First-principles data

r2SCAN+rVV10 shifted to the HSE06 gap gives C4H13Cl2N5O2 (space group #15) an onset of direct absorption at 1 per μm of 4.88 eV, a calculated onset above band gap of 0.10 eV, an onset of direct absorption at 10 per μm of 4.88 eV, a direct absorption at 589 nm of 0.00 per μm and an efficiency of an ideal solar cell 0.5 μm thick by direct absorption of 0.0 %.
r2SCAN+rVV10 predicts that Ba8Rh3Ag (space group R-3m) has a mean Bader basin volume (Ba) of 42.2 Å³, a mean Bader basin volume (Rh) of 41.3 Å³ and a mean Bader basin volume (Ag) of 46.5 Å³.